{"formula": "pristine tungsten (110) substrate", "case": "surface W atom (bonded to 10 W, and to S of the adsorbate; level with the adsorbate-free surface's top heavy atom; one of 3 alike) beside reacted SF4 (split into S (on W) and 4 × F (on W)), coverage 0.88 per nm²", "xc": "r²SCAN on r²SCAN+rVV10 geometries", "remark": "other products may be lower", "ground-state QTAIM charge of W [e]": 0.23, "Bader charge on core-ionised W, counting the hole's positive charge [e]": -0.34}